| formula | space group | system | method | distance from the B atom to its nearest neighbour, P (charge 0) [Å] | displacement of the B atom from the lattice site (charge 0) [Å] |
|---|---|---|---|---|---|
| cubic InAl₃P₄ | P4̄3m | B-for-Al substitution (B_Al), ordered alloy | HSE06 | 2.08 | 0.01 |